tetragonal BeCu₂GeSe₄ [I-42m, tetragonal] by MS-PBEl => mean density of states in a window of roughly ±0.2 eV centred on E_F 0.048 states/eV per atom
orthorhombic intermetallic PdSn₄ [Ccce, orthorhombic] by r2SCAN meta-GGA => mean density of states in a window of roughly ±0.2 eV centred on E_F 0.325 states/eV per atom